Crystal & Space group & System & Theory & Remark & Result \\
\hline
titanium carbide & Fm$\bar{3}$m, no. 225 & substitutional hafnium on the titanium site (Hf$_{\mathrm{Ti}}$), element-rich limits at μ$_{i}$ = μ$_{i}$(pure element) or where a vacancy formation energy reaches zero, other compounds neglected & RPBE on r2SCAN geometries & not checked against measurements & solution energy of Hf under Ti-rich conditions, relative to bulk Hf -1.00 eV; solution energy of Hf under C-rich conditions, relative to bulk Hf -1.50 eV \\
iridium monosilicide & Pnma, no. 62 & substitutional beryllium on the silicon site (Be$_{\mathrm{Si}}$) & DFT (r2SCAN) & not checked against measurements & dissolution energy of Be with elemental bulk Be and Si as reference states 1.22 eV \\